According to r2SCANh, Ge15MoO48Sr16 (Fm-3m, no. 225) (remark: the magnetic order is undecided) has a net magnetic moment μ of 0.0 μ_B/atom.
At the r2SCANh level, Al7BiInLa7O24 (P1, no. 1) shows a net magnetic moment μ of 0.0 μ_B/atom.
At the DFT-r2SCAN level, Fe6Nb7 (R-3m, no. 166) shows a net magnetic moment μ of 0.0 μ_B/atom.
According to DFT-r2SCAN, Dy2S6Sc3 (C2/m, no. 12) (remark: 4f moments left out) has a net magnetic moment μ of 0.0 μ_B/atom.
At the DFT-r2SCAN level, CaIn5Pt (P4/mmm, no. 123) shows a net magnetic moment μ of 0.0 μ_B/atom.
At the r2SCAN+rVV10 level, AgKS4Y2 (Cmcm, no. 63) shows a net magnetic moment μ of 0.0 μ_B/atom.
At the r2SCANh level, Tl2Hg3Te4 (C2/c) shows a net magnetic moment μ of 0.0 μ_B/atom.
According to r2SCAN+rVV10, Co8Pt (Cmcm, no. 63) has a net magnetic moment μ of 1.6 μ_B/atom.